Calculated properties

Calculations on Bi2Cu2O2SSe [P4mm, #99] (-1.2% strain applied along the [001] axis) with PBEsol+D3(BJ) yield an E(ε) − E(0) of 0.537 meV per atom and a uniaxial stress (+ tensile, − compressive) of -0.880 GPa.
Calculations on stannite Ag2ZnSiSe4 [I-42m] with r2SCAN yield a formation energy per atom of -0.44 eV/atom.
With TM, we obtain for TaHfAlO6 [P42nm, #102] (remark: doubtful: it includes the strain energy of another functional's geometry) a formation energy per atom of -3.17 eV/atom.
With LDA, we obtain for ZnHg2CdTe2S2 [Amm2, #38] a mean atomic volume of 27.3 Å³/atom.
With DD-r²SCANH, we obtain for H3F2 [P1, #1] (pressurized to 3 GPa) a calculated direct band gap of 14.95 eV.
Calculations on Ga2AsSb [Cm] with PET-OMat-S (machine-learned potential) (remark: without LO-TO splitting) yield an ω_max(Γ) of 241 1/cm.
Calculations on Al2SrTe4 [Cccm, #66] with LDA (remark: doubtful: it includes the strain energy of another functional's geometry) yield a formation energy per atom of -0.85 eV/atom.
Calculations on AlGaIn3As5 [Imm2, #44] with PET-OMAD-S (machine-learned potential) (remark: without LO-TO splitting) yield an ω_max(Γ) of 346 1/cm.
With r2SCAN, we obtain for AlZrSb2 [Amm2, #38] a λ_e-ph of 0.295 and an electronic mean free path at T = 300 K of 12.31 nm.
With PBEsol, we obtain for YPt3Ga4 [P4/mmm] a mean atomic volume of 17.9 Å³/atom.
Calculations on MoTaNbC3 [P4mm] with r²SCAN+rVV10 yield a density of states within about 0.4 eV of the Fermi energy of 0.434 states/eV per atom.
Calculations on Al4Ag [R-3m, #166] (+2% strain applied along the [11-20] axis) with OFR2 yield a mean atomic volume of 16.2 Å³/atom.
Calculations on Mo2HfC3 [P-3m1, #164] with PBEsol+DMFT yield a largest screened d-shell local moment in the paramagnetic phase of 0.109 μ_B, an instantaneous d-shell moment (maximum over sites) of 1.740 μ_B and a quasiparticle mass renormalisation of 1.105.
Calculations on MgK2BrClI2 [Immm, #71] with PBEsol yield a conduction-band effective mass of 0.38 m_0.
Calculations on Zn5Ga2Ag [C2/m, #12] (at the lattice parameters of AgGa2Al5) with r2SCAN yield a density of states within about 0.2 eV of the Fermi energy of 0.292 states/eV per atom.
With SCAN+rVV10, we obtain for MoSi2-type Au2Al a formation energy per atom of -0.49 eV/atom. Experiment gives Au2Al (phase not stated) a formation enthalpy of -25 kcal/mol (298 K).
Calculations on GaCd2NaSe2S2 [Fmm2, #42] with r²SCAN+D3(BJ) yield a static k value of 8.6.
Calculations on Zr3TiBi2Sb2 [P3m1] with PBEsol+DMFT yield a largest screened d-shell local moment in the paramagnetic phase of 0.230 μ_B, an instantaneous d-shell moment (maximum over sites) of 1.700 μ_B and a quasiparticle mass renormalisation of 1.120.
Calculations on Ca4BaO5 [C2/m, #12] with rigid-ion Morse (force field) yield an isotropic shear modulus μ (Hill approximation) of 52.38 GPa, an E_VRH of 133.1 GPa, a highest Gamma-point phonon wavenumber of the calculated cell of 534.3 1/cm, a Poisson's ratio (Hill) of 0.271, an aggregate compressional wave velocity V_P of 6.283 km s⁻¹ and an aggregate shear-wave velocity V_S of 3.524 km s⁻¹.
Calculations on ScNaSe2 [R-3m, #166] with B3PW91 yield a calculated electronic band gap of 2.61 eV.
With rMS-RPBEl, we obtain for NiAs-type SnCu [P63/mmc] (+4.5% shear strain between [0001] and [11-20]) a density of states within about 0.2 eV of the Fermi energy of 0.331 states/eV per atom, an avg. Fermi velocity v_F of 11.46 10⁵ m/s, an E(ε) − E(0) of 6.131 meV per atom and a tangential stress of 2.394 GPa.
With r²SCAN+SOC, we obtain for GaFe2B2 [Cmmm, #65] a density of states within about 0.2 eV of the Fermi energy of 0.191 states/eV per atom, a largest local magnetic moment (spin contribution) of 1.611 μ_B and a maximum on-site orbital magnetic moment (absolute value) of 0.009 μ_B.
Calculations on InNi6Ta [P4/mmm, #123] with r2SCAN yield a density of states within about 0.2 eV of the Fermi energy of 0.191 states/eV per atom.
Calculations on Bi2Mg2O7 [C2/m, #12] (at the lattice parameters of Mg2V2O7) with PBEsol (remark: doubtful) yield a relative permittivity ε_r (electronic contribution, averaged over directions) of 5.897 and a long-wavelength index of refraction (isotropic average) of 2.428.
With DD-r²SCANH, we obtain for BiSrBS4 [C2/m, #12] ((100) biaxial strain, ε = +2.4%) a calculated direct band gap of 3.193 eV.
Calculations on WLaBaNaO6 [F-43m, #216] with HSE06 yield a calculated direct band gap of 3.956 eV.
Calculations on CdMg5Te6 [P31m, #157] with r2SCAN yield a formation energy per atom of -0.98 eV/atom.
With HSE06, we obtain for ZnCaCl4 [I41/a, #88] a ρ of 2.872 g/cm^3, a ⟨d_NN⟩ of 2.390 Å, a cell parameter a of 6.378 Å, a unit cell dimension c of 14.06 Å and a mean interatomic distance between calcium and its 8 nearest neighbouring atoms of 2.918 Å.
With r2SCAN, we obtain for InBa2O3Br [P4/nmm, #129] a wavenumber of the lowest-lying optical phonon at the Brillouin zone centre (negative if imaginary) of 38.28 1/cm, a relative permittivity ε_r (electronic contribution, averaged over directions) of 3.975 and a long-wavelength index of refraction (isotropic average) of 1.994.
With HISS, we obtain for SnBe2SiAs4 [I-4, #82] a mean atomic volume of 20.2 Å³/atom.
Calculations on Ti3N [R-3c, #167] with r2SCAN yield a mean atomic volume of 13.8 Å³/atom.
With LDA, we obtain for Nb2N [P63/mmc, #194] (at the lattice parameters of Mo2N) a density of states within about 0.2 eV of the Fermi energy of 0.456 states/eV per atom.